Calculated properties

## Pb$_4$CdS$_3$Se$_2$ (space group R3m), +0.75% (11$\bar{2}$0) biaxial strain
SevenNet-l3i5 (machine-learned potential) results
energy relative to the unstrained structure: 0.517 meV/atom
half-trace of the in-plane stress tensor (compression negative): 0.390 GPa

## Sc$_6$GeTe$_4$S (space group C2/m)
OFR2 results
N(E) within ~0.4 eV of E$_F$: 0.554 states/eV per atom

## TaCoNiPt (space group F$\bar{4}$3m)
DFT-LDA results
volume: 13 Å3/atom

## hexagonal-diamond Ge (space group P63/mmc), +1.5% shear strain between [0001] and [1-100]
r2SCAN meta-GGA results
average nearest-neighbor distance ⟨d$_{NN}$⟩: 2.448 Å
minimum first-shell coordination distance d$_{min}$ of Ge: 2.447 Å
largest Ge–ligand distance in the first coordination shell: 2.468 Å